{"formula": "CsRbSnCl6", "sg": "F-43m, cubic", "xc": "LDA (VWN)", "remark": "doubtful: it includes the strain energy of another functional's geometry", "formation energy referenced to the Fm-3m phases of Cs2SnCl6 and Rb2SnCl6 [meV/atom]": 2.112}